Calculated properties

gaseous MoCpMe2⁻, triplet, anion of: (cyclopentadienyl)dimethylmolybdenum; ωB97X-D3(BJ) (remark: a ground state's spin is unsure); Hirshfeld spin population on each methyl ligand: 0.07
gaseous MoCp2Me2⁺, doublet, cation of: bis(cyclopentadienyl)dimethylmolybdenum; ωB97X-D3(BJ); Hirshfeld spin population on each methyl ligand: 0.03